1. Fe$_6$Al$_9$Ge in P4mm: r2SCAN volume 12.6 Å³ per atom
2. BeCN2 in Cmc21: r2SCAN volume 7.5 Å³ per atom